{"formula": "isolated system of one neutral aluminum atom and one neutral manganese atom", "case": "lowest electronic state found, relative to the separate atoms", "xc": "scalar-relativistic ωB97M-V", "remark": "not checked against measurements", "interaction energy at a separation of 0.15 Å [eV]": 11079.9, "interaction energy at a separation of 0.2 Å [eV]": 6326.0, "interaction energy at a separation of 0.25 Å [eV]": 4015.4, "interaction energy at a separation of 0.3 Å [eV]": 2704.2, "interaction energy at a separation of 0.35 Å [eV]": 1826.4, "interaction energy at a separation of 0.4 Å [eV]": 1268.5}
{"formula": "isolated system of one neutral yttrium atom and one neutral molybdenum atom", "case": "lowest electronic state found, relative to the separate atoms", "xc": "scalar-relativistic LDA", "remark": "not checked against measurements", "interaction energy at a separation of 2.2 Å [eV]": -3.261}
{"formula": "an isolated pair of neutral S and Bi atoms", "case": "lowest electronic state found, relative to the separate atoms", "xc": "scalar-relativistic MP2", "remark": "not checked against measurements; lacks spin-orbit coupling, which matters here; less sure, as one determinant describes the pair poorly", "interaction energy at a separation of 2.2 Å [eV]": -2.474}
{"formula": "isolated system of one neutral nickel atom and one neutral tantalum atom", "case": "lowest electronic state found, relative to the separate atoms", "xc": "scalar-relativistic LDA", "remark": "not checked against measurements", "interaction energy at a separation of 0.35 Å [eV]": 7292.2, "interaction energy at a separation of 0.4 Å [eV]": 4904.7, "interaction energy at a separation of 0.45 Å [eV]": 3408.2, "interaction energy at a separation of 0.5 Å [eV]": 2435.4, "interaction energy at a separation of 0.6 Å [eV]": 1299.7, "interaction energy at a separation of 0.7 Å [eV]": 700.9}
{"formula": "isolated system of one neutral titanium atom and one neutral bromine atom", "case": "lowest electronic state found, relative to the separate atoms", "xc": "scalar-relativistic PBE0", "remark": "not checked against measurements", "interaction energy at a separation of 2 Å [eV]": -2.592, "interaction energy at a separation of 2.2 Å [eV]": -3.824}
{"formula": "isolated system of one neutral tellurium atom and one neutral platinum atom", "case": "lowest electronic state found, relative to the separate atoms", "xc": "scalar-relativistic PBE0", "remark": "not checked against measurements", "interaction energy at a separation of 0.9 Å [eV]": 515.0, "interaction energy at a separation of 1 Å [eV]": 325.7, "interaction energy at a separation of 1.1 Å [eV]": 208.7}
{"formula": "isolated system of one neutral iron atom and one neutral xenon atom", "case": "lowest electronic state found, relative to the separate atoms", "xc": "scalar-relativistic ωB97M-V", "remark": "not checked against measurements", "interaction energy at a separation of 0.7 Å [eV]": 666.2, "interaction energy at a separation of 0.8 Å [eV]": 414.9, "interaction energy at a separation of 0.9 Å [eV]": 261.7, "interaction energy at a separation of 1 Å [eV]": 164.0, "interaction energy at a separation of 1.1 Å [eV]": 105.7, "interaction energy at a separation of 1.2 Å [eV]": 71.24}
{"formula": "isolated system of one neutral bromine atom and one neutral strontium atom", "case": "lowest electronic state found, relative to the separate atoms", "xc": "scalar-relativistic LDA", "remark": "not checked against measurements", "interaction energy at a separation of 1.3 Å [eV]": 56.65, "interaction energy at a separation of 1.4 Å [eV]": 38.82, "interaction energy at a separation of 1.5 Å [eV]": 26.52, "interaction energy at a separation of 1.6 Å [eV]": 17.34, "interaction energy at a separation of 1.8 Å [eV]": 6.054, "interaction energy at a separation of 2 Å [eV]": 0.264}
{"formula": "an isolated pair of neutral Be and Lu atoms", "case": "lowest electronic state found, relative to the separate atoms", "xc": "scalar-relativistic LDA", "remark": "not checked against measurements", "interaction energy at a separation of 1 Å [eV]": 36.93, "interaction energy at a separation of 1.1 Å [eV]": 23.53, "interaction energy at a separation of 1.2 Å [eV]": 15.34, "interaction energy at a separation of 1.3 Å [eV]": 10.31, "interaction energy at a separation of 1.4 Å [eV]": 7.150, "interaction energy at a separation of 1.5 Å [eV]": 5.071}
{"formula": "an isolated pair of neutral Kr and Lu atoms", "case": "lowest electronic state found, relative to the separate atoms", "xc": "scalar-relativistic MP2", "remark": "not checked against measurements", "interaction energy at a separation of 1.2 Å [eV]": 93.33, "interaction energy at a separation of 1.3 Å [eV]": 63.25, "interaction energy at a separation of 1.4 Å [eV]": 43.34, "interaction energy at a separation of 1.5 Å [eV]": 30.04, "interaction energy at a separation of 1.6 Å [eV]": 20.98, "interaction energy at a separation of 1.8 Å [eV]": 10.42}
{"formula": "isolated system of one neutral beryllium atom and one neutral nitrogen atom", "case": "lowest electronic state found, relative to the separate atoms", "xc": "scalar-relativistic r2SCAN", "remark": "not checked against measurements", "interaction energy at a separation of 0.05 Å [eV]": 5946.5, "interaction energy at a separation of 0.07 Å [eV]": 3828.7, "interaction energy at a separation of 0.1 Å [eV]": 2327.2, "interaction energy at a separation of 0.125 Å [eV]": 1665.1, "interaction energy at a separation of 0.15 Å [eV]": 1241.5, "interaction energy at a separation of 0.2 Å [eV]": 741.2}
{"formula": "isolated system of one neutral chlorine atom and one neutral technetium atom", "case": "lowest electronic state found, relative to the separate atoms", "xc": "scalar-relativistic MP2", "remark": "not checked against measurements", "interaction energy at a separation of 1.3 Å [eV]": 26.26, "interaction energy at a separation of 1.4 Å [eV]": 15.89, "interaction energy at a separation of 1.5 Å [eV]": 9.141, "interaction energy at a separation of 1.6 Å [eV]": 4.129, "interaction energy at a separation of 1.8 Å [eV]": -1.063}
{"formula": "an isolated pair of neutral Ag and Tl atoms", "case": "lowest electronic state found, relative to the separate atoms", "xc": "scalar-relativistic r2SCAN", "remark": "not checked against measurements; lacks spin-orbit coupling, which matters here", "interaction energy at a separation of 2 Å [eV]": 2.396, "interaction energy at a separation of 2.2 Å [eV]": -0.373, "interaction energy at a separation of 2.4 Å [eV]": -1.477}
{"formula": "isolated system of one neutral nickel atom and one neutral ruthenium atom", "case": "lowest electronic state found, relative to the separate atoms", "xc": "scalar-relativistic MP2", "remark": "not checked against measurements", "interaction energy at a separation of 0.3 Å [eV]": 7890.8, "interaction energy at a separation of 0.35 Å [eV]": 5301.5, "interaction energy at a separation of 0.4 Å [eV]": 3674.2, "interaction energy at a separation of 0.45 Å [eV]": 2622.0, "interaction energy at a separation of 0.5 Å [eV]": 1925.5, "interaction energy at a separation of 0.6 Å [eV]": 1022.7}
{"formula": "an isolated pair of neutral H and Ru atoms", "case": "lowest electronic state found, relative to the separate atoms", "xc": "scalar-relativistic MP2", "remark": "not checked against measurements", "interaction energy at a separation of 0.05 Å [eV]": 8339.3, "interaction energy at a separation of 0.07 Å [eV]": 5215.7, "interaction energy at a separation of 0.1 Å [eV]": 3046.3, "interaction energy at a separation of 0.125 Å [eV]": 2109.1, "interaction energy at a separation of 0.15 Å [eV]": 1529.6, "interaction energy at a separation of 0.2 Å [eV]": 894.4}
{"formula": "isolated system of one neutral sulfur atom and one neutral mercury atom", "case": "lowest electronic state found, relative to the separate atoms", "xc": "scalar-relativistic r2SCAN", "remark": "not checked against measurements", "interaction energy at a separation of 2.2 Å [eV]": -0.529, "interaction energy at a separation of 2.4 Å [eV]": -0.603}
{"formula": "isolated system of one neutral iron atom and one neutral selenium atom", "case": "lowest electronic state found, relative to the separate atoms", "xc": "scalar-relativistic LDA", "remark": "not checked against measurements", "interaction energy at a separation of 2 Å [eV]": -4.590}
{"formula": "an isolated pair of neutral Al and Pt atoms", "case": "lowest electronic state found, relative to the separate atoms", "xc": "scalar-relativistic CCSD(T)", "remark": "not checked against measurements; lacks spin-orbit coupling, which matters here", "interaction energy at a separation of 1.5 Å [eV]": 8.109, "interaction energy at a separation of 1.6 Å [eV]": 3.241, "interaction energy at a separation of 1.8 Å [eV]": -1.881, "interaction energy at a separation of 2 Å [eV]": -3.727}
{"formula": "isolated system of one neutral gallium atom and one neutral tungsten atom", "case": "lowest electronic state found, relative to the separate atoms", "xc": "scalar-relativistic r2SCAN", "remark": "not checked against measurements; lacks spin-orbit coupling, which matters here", "interaction energy at a separation of 1 Å [eV]": 170.0, "interaction energy at a separation of 1.1 Å [eV]": 107.3, "interaction energy at a separation of 1.2 Å [eV]": 68.11, "interaction energy at a separation of 1.3 Å [eV]": 43.51, "interaction energy at a separation of 1.4 Å [eV]": 27.85, "interaction energy at a separation of 1.5 Å [eV]": 17.74}
{"formula": "isolated system of one neutral lithium atom and one neutral potassium atom", "case": "lowest electronic state found, relative to the separate atoms", "xc": "scalar-relativistic r2SCAN", "remark": "not checked against measurements", "interaction energy at a separation of 1.2 Å [eV]": 12.65, "interaction energy at a separation of 1.3 Å [eV]": 8.878, "interaction energy at a separation of 1.4 Å [eV]": 6.360, "interaction energy at a separation of 1.5 Å [eV]": 4.669, "interaction energy at a separation of 1.6 Å [eV]": 3.515, "interaction energy at a separation of 1.8 Å [eV]": 2.104}
{"formula": "isolated system of one neutral boron atom and one neutral rhodium atom", "case": "lowest electronic state found, relative to the separate atoms", "xc": "scalar-relativistic PBE0", "remark": "not checked against measurements", "interaction energy at a separation of 0.125 Å [eV]": 10302.5, "interaction energy at a separation of 0.15 Å [eV]": 7459.8, "interaction energy at a separation of 0.2 Å [eV]": 4398.8, "interaction energy at a separation of 0.25 Å [eV]": 2820.3, "interaction energy at a separation of 0.3 Å [eV]": 1860.6, "interaction energy at a separation of 0.35 Å [eV]": 1263.5}
{"formula": "isolated system of one neutral hydrogen atom and one neutral krypton atom", "case": "lowest electronic state found, relative to the separate atoms", "xc": "scalar-relativistic MP2", "remark": "not checked against measurements", "interaction energy at a separation of 0.05 Å [eV]": 6967.0, "interaction energy at a separation of 0.07 Å [eV]": 4366.8, "interaction energy at a separation of 0.1 Å [eV]": 2564.8, "interaction energy at a separation of 0.125 Å [eV]": 1790.0, "interaction energy at a separation of 0.15 Å [eV]": 1303.6, "interaction energy at a separation of 0.2 Å [eV]": 749.2}
{"formula": "an isolated pair of neutral As and Cd atoms", "case": "lowest electronic state found, relative to the separate atoms", "xc": "scalar-relativistic r2SCAN", "remark": "not checked against measurements", "interaction energy at a separation of 1.3 Å [eV]": 45.22, "interaction energy at a separation of 1.4 Å [eV]": 29.28, "interaction energy at a separation of 1.5 Å [eV]": 19.02, "interaction energy at a separation of 1.6 Å [eV]": 12.30, "interaction energy at a separation of 1.8 Å [eV]": 4.903, "interaction energy at a separation of 2 Å [eV]": 1.706}
{"formula": "an isolated pair of neutral Li and In atoms", "case": "lowest electronic state found, relative to the separate atoms", "xc": "scalar-relativistic r2SCAN", "remark": "not checked against measurements", "interaction energy at a separation of 2.4 Å [eV]": -0.679}